Simulation summary

[DFT-PBEsol] ScMoN₂ (space group P6₃/mmc): volume = 10.2 Å³/atom
[r2SCAN+rVV10] NaGaTe₂ (space group P3m1): incompressibility = 24 GPa
[r2SCAN+U] Mg₃NiO₄ (space group R3̄m) (remark: the magnetic order is undecided): magnetic moment per atom = 0.25 Bohr magnetons per atom
[DFT-r2SCAN] Mg₃Hf₅N₈ (space group R3̄m): volume = 11.2 Å³/atom
[perturbation theory (r2SCAN)] Ag₂PdO₃ (space group R3c), temperature: 900, bands: hse06, carriers: electrons, doping: 19: high-frequency dielectric constant ε_∞ used in the AMSET calculation = 12.8
[r2SCAN+rVV10] GeBrCl2 (space group C2/c): volume = 24.9 Å³/atom
[r2SCAN+rVV10] nitrosyl hexafluorophosphate (space group P1̄), (201̄)-oriented surface: ionization energy = 9.72 eV
[r2SCAN+rVV10] Cd₂In₃Mo₂S₄ (space group P3̄m1): magnetic moment per atom = 0.00 Bohr magnetons per atom
[DFT-r2SCAN] Mg₃BeS₄ (space group P4̄3m): shear modulus G = 27 GPa, elastic modulus (E) = 73 GPa
[DFT-HSE06] CaBeO₂ (space group P3₁21), temperature: 300: highest principal lattice thermal conductivity at 300 K from the Peierls–Boltzmann equation with the HSE06 hybrid functional = 10.15 W m-1 K-1, κ_L,avg (300 K, isotopically pure, BTE, HSE06) = 9.14 W m-1 K-1, proportion of heat-carrying phonon scattering due to 4-phonon interactions at 300 K (Peierls-Boltzmann equation, HSE06 hybrid functional) = 4.2 %, phonon mean free path at 50% cumulative lattice thermal conductivity at 300 K (BTE, HSE06) = 45.0 nm, lattice thermal conductivity along the a axis at 300 K from the Boltzmann transport equation with HSE06 = 8.53 W m-1 K-1, κ_L along b at 300 K (BTE, HSE06) = 8.53 W m-1 K-1
[DFT-r2SCAN] lithium monoboride (space group R3̄m): magnetic moment per atom = 0.00 Bohr magnetons per atom
[r2SCAN+rVV10] NaLiGa₆Sn₂P₈ (space group P3m1), (0001)-oriented surface: E_surf = 0.50 J/m2
[DFT-r2SCAN] HfZr₂Pd₃Pt₆ (space group P4/mmm): volume = 16.1 Å³/atom
[DFT-r2SCAN] DyZnGa (space group P6₃mc): shear modulus G = 65 GPa, elastic modulus (E) = 155 GPa
[Meep, on r2SCAN with the gap of HSE06] Ba₂LaNbO₆ (space group C2/m), gap: HSE06, wavelength: 193, period: 100, width: 30, height: 150: WGP ER (λ = 193 nm) = 41.0 dB, wire-grid transmittance T at λ = 193 nm = 27 %
[DFT-r2SCAN] KAsP₂O₇ (space group C2): theoretical density = 2.98 g cm⁻³, formation energy with respect to competing phases = 39 meV per atom, cohesive energy = 4.86 eV per atom
[DFT-r2SCAN] LiMgAlP₂ (space group I4̄): shear modulus G = 45 GPa, elastic modulus (E) = 110 GPa
[DFT-r2SCAN] PtPHSe (space group Pc): shear modulus G = 23 GPa, elastic modulus (E) = 57 GPa
[DFT-r2SCAN] MgZnSiO₄ (space group Pnma), (100)-oriented surface: ionization energy = 5.40 eV
[r2SCAN, for the best-conducting or the mean polarisation] Cu₁₅O₈ (space group R3̄m) (remark: above a zero of ε1 at 0.75 eV that is too damped to count): first plasmon energy E_p (best-conducting or mean polarisation) = 5.57 eV
[DFT-r2SCAN] RbNi2P2 (space group I4/mmm): current spin polarization P (majority minus minority) = 0.00 %, minimum plasma frequency over all directions = 0.92 eV, maximum directional plasma frequency ω_p,max = 5.79 eV, product of bulk resistivity and electron mean free path = 13.7 10⁻¹⁶ Ω m², ρλ figure of merit along the optimum axis = 9.2 10⁻¹⁶ Ω m², resistivity × electron MFP, worst axis = 371.2 10⁻¹⁶ Ω m²
[a photodiode's simulation (drift-diffusion, with HSE06's gap and AMSET on r2SCAN's bands)] hafnium dioxide (space group Pbca), wavelength: 213, thickness: 1200, diameter: 40, bias: 3, gap: HSE06, bands: semilocal: bandwidth (BW) as a photodiode = 4.44 GHz, quantum efficiency η at λ = 213 nm = 84 %, bandwidth × quantum efficiency = 3.73 GHz, saturation photocurrent per unit area = 2117.7 A/cm²
[Boltzmann equation in PET-MAD, on a structure that the potential relaxed and DFT didn't] TlBaGa3Si5O16 (space group P1), temperature: 300: mean relative phonon linewidth at 300 K (BTE, machine-learning potential) = 9.34 %
[DFT-HSE06] Co₂CrRh₃S₈ (space group R3̄m): computed band-gap energy = 1.45 eV
[the Bethe-Salpeter equation for an X-ray absorption spectrum (on r2SCAN's bands)] CsW(O₂)F₅ (space group C2): Bethe–Salpeter O 1s photoabsorption cross section at the lowest-energy peak = 5.98 Mb
[DFT-r2SCAN] Mg₂CdO₃ (space group P3̄m1): volume = 10.5 Å³/atom
[DD-r2SCANH with spin-orbit coupling] CdZnInOF₅ (space group Cmmm): computed band-gap energy = 5.38 eV
[DFT-r2SCAN] TaNbO₄ (space group C2/m): largest eigenvalue of κ_lat (r2SCAN, phonon BTE, T = 300 K) = 14.79 W m-1 K-1
[DFT-r2SCAN] fluorite-type copper dialuminide, spin-orbit: if heavy: electrical resistivity due to phonon scattering at 300 K in the direction of highest conductivity (r²SCAN plus any spin-orbit coupling correction) = 4.08 uOhm cm, resistivity anisotropy ρ_max/ρ_min (r2SCAN, with any spin-orbit correction) = 1.00, electrical resistivity due to phonon scattering at 77 K in the Ziman approximation, using r2SCAN with any correction for spin-orbit interaction = 0.36 uOhm cm, temperature coefficient of the phonon-limited resistivity at 300 K (r2SCAN, with any spin-orbit correction) = 0.405 % per K, electron Drude lifetime τ_D at T = 300 K from r2SCAN, with spin–orbit correction if any = 18.0 fs, plasma energy ħω_p calculated with r2SCAN, including any SOC shift = 8.17 eV
[DFT-r2SCAN] Sc₃P₂S (space group P3̄m1): volume = 18.5 Å³/atom
[r2SCAN+rVV10] K₂AgAu₂ (space group Immm): incompressibility = 40 GPa
[r2SCAN+U] CsNaV2Si4O12 (space group C2/m): computed minimum direct band gap = 1.58 eV